Relaxed structures from a DFT study of interstitial Cu at the Al core of the perfect 60° dislocation in AlAs (F-43m)

They can include metastable forms and reference structures, such as a clean host or a free molecule. Learned potentials proposed many of the starting structures, and made any amorphous part.

The defect in the dipole's cell (Al288As288Cu, charge -3), relaxed in r2SCAN:
577
Lattice="18.933 -19.7561 -0.9002 22.6942 19.7561 0.4501 0 0 16.0645" pbc="T T T"
Al 27.059 0.429 -0.264
As 24.802 -0.444 -0.247
As 23 -3.709 -0.018
Al 18.321 -2.87 -0.031
Al 25.315 -2.878 -0.006
As 20.868 -6.985 0.143
Al 23.177 -6.169 0.116
As 16.078 -3.743 0.064
As 30.175 -3.648 0.118
As 20.688 -16.871 0.202
Al 23.048 -16.046 0.2
As 23.198 -13.581 0.225
Al 25.551 -12.798 0.236
As 25.582 -10.321 0.209
Al 27.917 -9.499 0.244
Al 20.941 -9.443 0.209
As 27.878 -7.019 0.173
Al 16.252 -6.188 0.214
Al 30.193 -6.113 0.228
Al 16.232 -15.977 0.265
As 16.33 -13.535 0.326
Al 18.623 -12.716 0.26
As 18.639 -10.264 0.26
As 11.117 -0.634 0.347
Al 14.054 -9.492 0.388
As 13.995 -7.062 0.393
Al 11.614 -3.014 0.42
Al 32.563 -2.59 0.378
As 11.767 -10.312 0.517
Cu 31.674 -0.284 0.455
Al 9.447 -6.382 0.623
As 34.122 -0.408 0.595
As 40.545 -0.434 0.577
Al 36.288 0.626 0.613
As 7.129 -7.069 0.732
As 9.44 -3.996 0.749
As 36.638 3.018 0.788
Al 5.15 -2.844 0.884
Al 34.469 7.026 0.91
Al 1.256 0.448 1.036
Al 32.149 3.875 0.985
As 32.161 6.298 1.021
As 5.75 -0.431 1.077
Al 8.185 0.338 1.074
As 8.86 2.754 1.127
Al 29.835 10.27 1.112
Al 11.362 3.464 1.247
As 11.331 6.006 1.228
Al 27.579 7.072 1.194
As 13.663 9.449 1.237
As 27.53 9.501 1.208
As 29.897 3.063 1.261
As 25.327 6.169 1.32
Al 13.662 6.938 1.297
As 20.671 9.458 1.332
Al 16.005 10.292 1.302
Al 22.981 10.296 1.308
As 16.061 12.77 1.291
As 23.028 12.757 1.329
Al 18.414 13.591 1.338
Al 25.336 13.612 1.291
As 16.254 2.848 1.431
Al 25.493 3.711 1.409
As 18.41 6.16 1.374
Al 20.723 6.992 1.372
As 18.63 16.05 1.384
As 25.52 16.068 1.367
Al 21.003 16.903 1.4
As 14.413 -0.521 1.525
As 23.226 2.86 1.486
Al 18.566 3.693 1.467
Al 16.659 0.396 1.632
As 21.342 -0.436 1.721
Al 23.613 0.415 1.722
As 28.184 -0.417 1.787
As 19.502 -3.711 2.001
As 26.568 -3.685 2.047
Al 21.785 -2.876 1.963
Al 28.917 -2.788 2.048
As 24.368 -6.994 2.142
Al 19.691 -6.165 2.145
Al 14.907 -2.91 2.054
Al 30.275 0.757 2.148
Al 19.582 -16.029 2.224
Al 22.059 -12.743 2.237
As 22.095 -10.277 2.221
Al 24.422 -9.466 2.21
As 17.409 -7.007 2.223
Al 26.693 -6.155 2.161
As 17.271 -16.887 2.259
As 19.738 -13.567 2.263
Al 15.188 -12.737 2.349
As 29.112 -10.341 2.269
Al 17.482 -9.457 2.275
As 31.451 -6.917 2.258
As 33.95 -3.622 2.319
As 15.197 -10.296 2.381
Al 12.851 -6.266 2.418
Al 33.82 -6.088 2.369
As 12.73 -3.847 2.411
Al 36.38 -2.823 2.445
Al 10.619 -9.536 2.545
Al 32.862 0.588 2.508
As 10.592 -7.131 2.607
As 37.2 -0.444 2.591
Al 39.503 0.425 2.606
Al 6.039 -6.223 2.764
Al 8.435 -3.107 2.795
Al 35.505 3.785 2.817
As 6.122 -3.785 2.869
As 33.231 3.003 2.937
As 35.59 6.218 2.896
Al 31.015 7.094 3.042
As 9.014 -0.734 3.097
As 2.317 -0.409 3.05
Al 4.687 0.438 3.085
As 5.255 2.869 3.109
Al 7.682 3.624 3.134
As 30.989 9.51 3.1
Al 28.779 3.964 3.218
As 7.787 6.113 3.152
As 28.705 6.372 3.21
Al 10.16 6.9 3.219
Al 12.497 10.333 3.229
Al 26.407 10.309 3.239
As 12.669 2.734 3.288
As 14.886 6.133 3.328
Al 24.184 7.003 3.331
As 17.184 9.456 3.32
As 24.12 9.459 3.308
Al 19.513 10.288 3.34
As 19.569 12.755 3.345
As 26.428 12.752 3.283
Al 21.899 13.592 3.345
Al 13.132 0.27 3.434
As 26.625 2.877 3.42
Al 14.997 3.649 3.402
As 21.892 6.163 3.385
Al 17.217 6.98 3.37
As 22.108 16.053 3.401
Al 24.449 16.921 3.39
As 19.773 2.866 3.5
Al 22.063 3.702 3.481
As 17.881 -0.434 3.687
Al 20.155 0.416 3.698
Al 27.024 0.426 3.744
As 24.766 -0.435 3.776
As 22.995 -3.711 4.002
Al 18.322 -2.868 3.988
Al 25.305 -2.864 4.006
Al 23.171 -6.171 4.135
As 16.08 -3.741 4.082
As 30.35 -3.416 4.127
As 20.692 -16.867 4.227
Al 23.055 -16.037 4.222
As 23.212 -13.567 4.245
As 25.615 -10.281 4.227
Al 20.929 -9.455 4.226
As 20.863 -6.994 4.162
As 27.959 -6.921 4.186
Al 16.254 -6.185 4.232
Al 30.299 -5.967 4.229
Al 16.145 -16.052 4.268
As 16.293 -13.593 4.339
Al 25.568 -12.771 4.254
Al 18.592 -12.748 4.275
As 18.625 -10.288 4.277
Al 27.958 -9.435 4.257
Al 14.058 -9.486 4.404
As 13.998 -7.057 4.41
Al 11.613 -3.012 4.438
Al 32.935 -2.759 4.369
As 11.117 -0.631 4.364
As 11.773 -10.297 4.533
Al 9.447 -6.379 4.641
As 33.75 -0.405 4.552
As 40.532 -0.429 4.628
Al 36.081 0.41 4.574
As 7.129 -7.066 4.752
As 9.439 -3.993 4.767
As 36.546 2.852 4.784
Al 5.152 -2.846 4.902
Al 34.477 7.044 4.919
Al 30.39 0.817 4.974
Al 32.158 3.929 4.962
As 32.169 6.341 5.02
As 5.754 -0.434 5.096
Al 8.189 0.338 5.091
Al 1.252 0.45 5.071
As 8.862 2.755 5.146
Al 29.836 10.273 5.133
As 29.885 3.2 5.195
As 11.333 6.009 5.246
Al 27.575 7.094 5.247
As 27.528 9.518 5.248
Al 11.364 3.466 5.265
As 25.325 6.182 5.342
Al 13.665 6.941 5.316
As 13.666 9.454 5.255
As 20.675 9.457 5.349
Al 16.007 10.304 5.314
Al 22.986 10.293 5.325
As 16.056 12.788 5.291
As 23.031 12.754 5.344
Al 18.412 13.606 5.346
Al 25.339 13.605 5.309
As 16.258 2.849 5.449
Al 25.483 3.726 5.406
As 18.414 6.161 5.391
Al 20.728 6.991 5.389
As 18.602 16.074 5.369
As 25.522 16.062 5.383
Al 20.991 16.906 5.408
As 14.415 -0.52 5.543
As 23.224 2.863 5.509
Al 18.572 3.693 5.487
As 28.329 -0.31 5.742
Al 16.661 0.397 5.652
As 21.347 -0.433 5.752
Al 23.619 0.419 5.753
As 19.504 -3.711 6.019
As 26.615 -3.642 6.044
Al 21.787 -2.874 5.982
Al 14.906 -2.911 6.07
Al 28.957 -2.701 6.053
Al 19.558 -16.034 6.236
As 22.102 -10.27 6.235
Al 24.432 -9.448 6.224
As 17.409 -7.012 6.24
As 24.393 -6.972 6.154
Al 19.69 -6.166 6.162
Al 26.723 -6.117 6.17
As 17.231 -16.894 6.27
As 19.728 -13.57 6.277
Al 22.054 -12.739 6.251
As 29.12 -10.32 6.284
Al 17.478 -9.463 6.29
As 31.467 -6.878 6.273
Al 15.177 -12.751 6.359
As 15.194 -10.307 6.395
Al 12.849 -6.267 6.434
Al 33.85 -6.115 6.406
As 12.729 -3.847 6.427
As 34.014 -3.642 6.439
Al 32.527 0.656 6.443
Al 36.447 -2.85 6.506
Al 10.618 -9.54 6.562
As 10.591 -7.134 6.624
As 37.062 -0.434 6.628
Al 39.422 0.426 6.629
Al 6.038 -6.224 6.784
Al 8.433 -3.107 6.813
Al 35.484 3.756 6.801
As 6.121 -3.787 6.888
As 33.206 3.006 6.917
As 35.583 6.195 6.898
As 9.015 -0.735 7.114
As 2.323 -0.414 7.071
Al 4.693 0.438 7.103
As 5.258 2.871 7.127
Al 31.025 7.084 7.058
As 30.989 9.501 7.119
Al 7.686 3.63 7.15
Al 28.794 3.897 7.227
As 7.793 6.123 7.168
As 28.728 6.317 7.239
Al 10.164 6.912 7.233
Al 12.504 10.353 7.239
As 12.671 2.735 7.305
As 14.888 6.135 7.344
As 17.184 9.462 7.332
As 24.119 9.46 7.332
Al 26.407 10.312 7.276
As 26.426 12.753 7.31
As 26.614 2.911 7.436
Al 14.998 3.65 7.418
As 21.893 6.166 7.408
Al 17.218 6.984 7.384
Al 24.185 7.004 7.357
Al 19.514 10.291 7.352
As 19.569 12.76 7.353
Al 21.902 13.591 7.359
As 22.104 16.051 7.409
Al 24.449 16.916 7.402
Al 13.132 0.27 7.451
As 19.78 2.868 7.522
Al 22.071 3.706 7.506
As 17.885 -0.433 7.707
Al 20.16 0.418 7.723
Al 27.126 0.504 7.701
As 24.868 -0.414 7.782
As 23.022 -3.695 8.013
Al 18.319 -2.868 8.003
Al 25.341 -2.852 8.014
Al 23.186 -6.159 8.146
As 16.078 -3.744 8.097
As 20.677 -16.87 8.235
Al 23.047 -16.037 8.233
As 25.617 -10.276 8.241
Al 20.933 -9.45 8.241
As 20.875 -6.986 8.175
As 27.964 -6.913 8.201
Al 16.252 -6.189 8.246
As 30.338 -3.411 8.152
Al 16.125 -16.056 8.285
As 23.208 -13.566 8.258
Al 25.567 -12.768 8.268
Al 18.587 -12.748 8.29
As 18.627 -10.287 8.292
Al 27.961 -9.429 8.274
Al 30.303 -5.965 8.255
As 16.285 -13.595 8.355
Al 14.055 -9.495 8.417
As 13.996 -7.064 8.424
Al 32.881 -2.726 8.433
As 11.117 -0.632 8.38
As 11.771 -10.314 8.545
Al 11.613 -3.014 8.454
As 33.495 -0.309 8.541
As 40.504 -0.434 8.625
Al 35.917 0.436 8.603
Al 9.445 -6.381 8.657
As 7.129 -7.073 8.769
As 9.439 -3.996 8.783
As 36.515 2.856 8.793
Al 5.149 -2.846 8.919
Al 34.478 7.023 8.928
Al 32.193 3.9 8.968
As 32.168 6.314 9.04
As 5.761 -0.435 9.112
Al 8.195 0.339 9.107
Al 1.236 0.446 9.076
As 8.865 2.758 9.161
As 29.922 3.13 9.22
Al 29.838 10.265 9.151
Al 11.365 3.47 9.28
As 11.335 6.016 9.259
Al 13.666 6.947 9.329
Al 27.6 7.052 9.276
As 13.668 9.465 9.267
As 27.538 9.485 9.27
Al 16.014 10.296 9.335
Al 22.981 10.295 9.344
As 16.073 12.779 9.327
Al 25.334 13.61 9.33
As 18.411 6.165 9.408
As 25.334 6.181 9.367
Al 20.723 6.997 9.407
As 20.669 9.463 9.367
As 23.026 12.757 9.364
Al 18.432 13.588 9.372
As 18.636 16.05 9.421
As 25.516 16.065 9.402
Al 21.014 16.891 9.436
As 16.257 2.849 9.464
As 23.245 2.861 9.532
Al 18.568 3.696 9.501
Al 25.503 3.73 9.455
As 14.413 -0.522 9.557
Al 16.658 0.396 9.666
As 21.387 -0.426 9.761
As 28.274 -0.366 9.804
Al 23.673 0.42 9.761
As 19.509 -3.705 10.029
Al 21.793 -2.87 9.99
As 26.618 -3.649 10.066
Al 14.905 -2.913 10.085
Al 28.977 -2.759 10.123
Al 30.272 0.909 10.077
Al 19.553 -16.034 10.248
As 22.103 -10.269 10.25
Al 24.433 -9.449 10.24
As 24.393 -6.972 10.169
Al 19.694 -6.162 10.173
Al 26.725 -6.126 10.19
As 17.225 -16.893 10.281
As 19.727 -13.57 10.29
Al 22.053 -12.739 10.265
As 29.12 -10.319 10.299
Al 17.481 -9.459 10.305
As 17.412 -7.008 10.253
As 31.467 -6.877 10.295
Al 15.184 -12.743 10.379
As 15.196 -10.301 10.411
Al 12.848 -6.27 10.448
Al 33.848 -6.106 10.429
As 12.728 -3.851 10.442
As 34.009 -3.625 10.46
Al 36.447 -2.849 10.539
Al 10.618 -9.546 10.574
As 10.589 -7.14 10.638
As 37.027 -0.423 10.603
Al 39.404 0.427 10.625
Al 32.694 0.68 10.69
Al 6.038 -6.227 10.799
Al 8.433 -3.108 10.828
Al 35.523 3.776 10.833
As 6.121 -3.789 10.902
As 35.589 6.209 10.921
As 33.241 3.052 10.962
As 9.015 -0.737 11.13
As 2.322 -0.411 11.073
Al 4.692 0.44 11.111
As 5.257 2.872 11.137
Al 31.034 7.07 11.083
As 30.991 9.488 11.136
Al 7.685 3.631 11.163
As 7.792 6.123 11.182
Al 10.164 6.912 11.248
As 12.669 2.733 11.319
Al 28.877 3.822 11.34
As 28.755 6.256 11.272
As 24.118 9.459 11.346
Al 26.408 10.306 11.284
Al 12.505 10.352 11.257
As 26.427 12.749 11.321
Al 14.996 3.649 11.431
As 14.886 6.134 11.357
As 21.892 6.164 11.419
Al 17.215 6.983 11.402
Al 24.182 7.004 11.375
As 17.182 9.461 11.357
Al 19.511 10.292 11.376
As 19.566 12.76 11.39
Al 21.9 13.591 11.382
As 22.104 16.051 11.446
Al 24.447 16.92 11.425
Al 13.13 0.268 11.466
As 19.777 2.866 11.532
As 26.655 2.898 11.475
Al 22.067 3.703 11.518
As 17.887 -0.434 11.714
Al 20.163 0.417 11.724
As 24.874 -0.424 11.823
Al 27.134 0.485 11.822
As 23.006 -3.7 12.024
Al 18.323 -2.868 12.016
Al 25.322 -2.87 12.034
As 16.08 -3.743 12.111
As 20.684 -16.866 12.244
Al 23.05 -16.037 12.245
As 20.869 -6.987 12.188
As 27.959 -6.925 12.221
Al 23.179 -6.164 12.16
As 30.337 -3.431 12.206
Al 16.153 -16.045 12.312
As 23.21 -13.566 12.271
Al 25.567 -12.772 12.284
Al 18.595 -12.743 12.307
As 18.628 -10.283 12.307
As 25.615 -10.281 12.257
Al 20.933 -9.45 12.255
Al 27.959 -9.44 12.294
Al 16.252 -6.188 12.261
Al 30.301 -5.985 12.289
As 16.296 -13.586 12.373
Al 14.052 -9.494 12.433
As 13.995 -7.063 12.439
As 11.117 -0.636 12.397
Al 11.613 -3.017 12.469
Al 32.897 -2.772 12.503
As 11.766 -10.315 12.56
As 33.659 -0.376 12.645
As 40.519 -0.428 12.612
Al 9.446 -6.385 12.672
Al 36.043 0.438 12.664
As 7.129 -7.077 12.783
As 9.438 -3.999 12.799
As 36.547 2.873 12.825
Al 5.152 -2.845 12.933
Al 32.175 3.871 13.025
Al 34.471 7.023 12.95
As 5.757 -0.433 13.123
Al 8.191 0.338 13.122
Al 1.244 0.452 13.077
As 32.162 6.291 13.069
As 8.862 2.755 13.174
Al 29.838 10.261 13.166
As 30.007 2.849 13.298
Al 11.363 3.466 13.294
As 11.332 6.008 13.273
Al 13.664 6.94 13.342
Al 27.597 7.049 13.278
As 13.665 9.453 13.281
As 27.536 9.482 13.275
Al 25.335 13.612 13.34
As 18.41 6.159 13.422
As 25.331 6.173 13.378
Al 20.722 6.991 13.42
As 20.671 9.456 13.382
Al 16.004 10.305 13.355
Al 22.98 10.294 13.359
As 16.052 12.791 13.357
As 23.029 12.755 13.38
Al 18.41 13.609 13.398
As 25.522 16.067 13.416
As 16.254 2.847 13.478
As 23.232 2.859 13.539
Al 18.566 3.692 13.514
Al 25.494 3.719 13.473
As 18.599 16.077 13.474
Al 20.989 16.904 13.462
As 14.413 -0.523 13.571
Al 16.659 0.395 13.677
As 21.358 -0.433 13.768
Al 23.633 0.415 13.773
As 28.367 -0.386 13.888
As 19.507 -3.706 14.046
Al 21.791 -2.873 14.009
As 26.568 -3.679 14.074
Al 14.906 -2.914 14.101
As 24.372 -6.989 14.183
Al 19.695 -6.16 14.19
Al 26.699 -6.155 14.205
Al 28.916 -2.816 14.164
As 17.263 -16.883 14.301
Al 19.577 -16.027 14.263
As 19.736 -13.564 14.306
Al 22.058 -12.741 14.28
As 22.096 -10.274 14.265
As 29.112 -10.342 14.316
Al 24.424 -9.463 14.255
Al 17.488 -9.448 14.32
As 17.413 -7 14.269
As 31.451 -6.922 14.318
Al 15.205 -12.719 14.395
As 15.204 -10.283 14.427
Al 12.848 -6.272 14.465
Al 33.816 -6.091 14.463
As 12.729 -3.852 14.458
Al 10.616 -9.55 14.593
As 33.939 -3.624 14.559
Al 36.373 -2.814 14.599
As 37.156 -0.425 14.641
Al 39.479 0.432 14.636
As 10.589 -7.142 14.654
Al 30.413 0.676 14.668
Al 6.038 -6.222 14.812
Al 8.435 -3.107 14.844
Al 33.047 0.686 14.768
As 6.122 -3.785 14.918
Al 35.563 3.83 14.855
As 35.608 6.253 14.939
As 33.292 3.095 15.003
As 9.014 -0.735 15.146
As 2.319 -0.409 15.083
Al 4.688 0.439 15.125
Al 31.023 7.064 15.101
As 5.254 2.869 15.152
Al 7.682 3.624 15.178
As 7.787 6.113 15.197
As 30.988 9.484 15.152
As 12.668 2.733 15.335
Al 28.854 3.805 15.274
As 28.744 6.243 15.259
Al 10.16 6.898 15.263
Al 12.498 10.328 15.271
Al 26.402 10.316 15.286
As 26.426 12.757 15.331
Al 14.995 3.648 15.448
As 14.884 6.132 15.374
As 21.888 6.163 15.433
Al 17.214 6.98 15.416
Al 24.179 7.001 15.385
As 17.181 9.456 15.367
As 24.117 9.458 15.359
Al 19.511 10.288 15.387
As 19.568 12.754 15.394
Al 21.899 13.592 15.394
Al 24.45 16.922 15.436
Al 13.131 0.269 15.481
As 19.772 2.865 15.546
As 26.636 2.867 15.472
Al 22.061 3.702 15.53
As 22.11 16.052 15.451
As 17.879 -0.436 15.73
Al 20.152 0.415 15.739
